DFT results

| Compound | Symmetry | Functional | ΔH$_{f}$ [eV per atom] | experimental value |
|---|---|---|---|---|
| CuSn$_{12}$Si$_{16}$As$_{3}$ | P1 | DFT-r2SCAN | 0.13 | - |
| TbCu4Al8 | I4/mmm | DFT-r2SCAN | -0.35 | - |
| La$_{3}$Al$_{2}$Sn$_{2}$ | Immm | DFT-r2SCAN | -0.76 | - |
| SmIr$_{3}$P | I4mm | DFT-r2SCAN | -0.87 | - |
| 2H-niobium disulfide | - | rev-vdW-DF2 | -1.13 | NbS2 (phase not stated): formation enthalpy -356 kJ/mol (298.15 K) |
| Ta$_{2}$S$_{3}$ | P2$_{1}$/m | r2SCAN+rVV10 | -1.18 | - |
| LaGaSn | P3m1 | r2SCAN+rVV10 | -0.83 | - |
| Ba$_{2}$PbB$_{6}$O$_{12}$ | R$\bar{3}$c | r2SCAN+rVV10 | -2.72 | - |